{"formula": "Pd2Ag2Al", "sg": "I4/mmm", "xc": "r²SCAN", "bulk modulus [GPa]": 135}
{"formula": "hexagonal Fe3Sn", "xc": "r²SCAN", "bulk modulus [GPa]": 116}